Compound & Space group & Theory & Mean atomic volume [Å³/atom] \\
\hline
cubic Rh$_{3}$HfB & Pm$\bar{3}$m, No. 221 & r2SCAN meta-GGA & 13.7 \\
Pd3TeSe5 & P3m1 & BEEF-vdW & 21.9 \\
monoclinic In$_{4}$NSbPAs & Cm, No. 8 & HSE06 hybrid DFT & 25.2 \\
trigonal HfInNaF$_{6}$ & P312, No. 149 & PET-MAD-S 1.6 (machine-learned potential) & 18.4 \\